Simulation summary

Calculations on TaTi3Si2Ge2 in Pmmm with rSCAN (remark: doubtful: it includes the strain energy of another functional's geometry) yield a formation energy per atom of -0.41 eV/atom.